| Formula | Symmetry | System | Functional | Result |
|---|---|---|---|---|
| NbCu | P6<sub>3</sub>/mmc | (10-10) face, 10.3 Å thick | GGA-PBEsol | mean nearest-neighbor separation 2.383 Å; distance between the top and bottom atomic planes of the slab 7.850 Å; min. internuclear distance 2.220 Å |
| PbSnTe2 | P4/mmm | (110) surface, 12.7 Å film | r²SCAN | mean nearest-neighbor separation 2.996 Å; distance between the top and bottom atomic planes of the slab 9.890 Å; min. internuclear distance 2.929 Å |
| Rb<sub>3</sub>Bi | - | thin film exposing the (0001) face, thickness ≈ 12 Å, K substituted for the outermost Rb | GGA-PBE | mean nearest-neighbor separation 3.798 Å; vertical height h between the lowest and highest atoms 9.368 Å; substituent–host nearest-neighbor distance in the film 3.822 Å |
| Ti3CN2 | P-3m1 | (10-10) surface, 7.9 Å film | GGA-PBE | mean nearest-neighbor separation 1.989 Å; distance between the top and bottom atomic planes of the slab 6.621 Å; min. internuclear distance 1.898 Å |
| ε-Ag3Sn | Pmmn | (100) surface, 7.3 Å film | GGA-PBE | mean nearest-neighbor separation 2.979 Å; distance between the top and bottom atomic planes of the slab 5.129 Å; min. internuclear distance 2.914 Å |
| Fe | - | thin film exposing the (111) face, thickness ≈ 8 Å, Mn substituted for the outermost Fe | GGA-PBE | mean nearest-neighbor separation 2.427 Å; vertical height h between the lowest and highest atoms 7.677 Å; substituent–host nearest-neighbor distance in the film 2.559 Å |
| MAX-phase Ta<sub>2</sub>GaC | - | (10-10) face, 5.4 Å thick | GGA-PBEsol | mean nearest-neighbor separation 2.268 Å; distance between the top and bottom atomic planes of the slab 5.530 Å; min. internuclear distance 2.124 Å |
| alpha-SnO | P4/nmm | isolated sheet, 2L | PBE+D3(BJ) | mean nearest-neighbor separation 2.246 Å; vertical height h between the lowest and highest atoms 7.176 Å; average interlayer spacing 4.822 Å |